When the reaction O-[C6H11]* + HfCl4 → O-HfCl3* + [C6H11]Cl at a full inhibitor layer of 3-hexyne (bound by hexyne + H* → C6H11*; 2.5 per nm²), less one molecule per cell, on a-HfO2 (6.7 OH/nm²) (A = 1.19 nm² per cell) is calculated with r2SCAN+rVV10 (remark: not checked against measurements; one patch of a glass that a learned potential made), the transition-state energy (relative to the separated reactants) is 0.03 eV, the activation barrier (from the adsorbed state) is 1.85 eV, the reaction energy (from the separated reactants to the adsorbed products) is -0.77 eV and the reaction energy (from the separated reactants to the separated products) is 0.09 eV.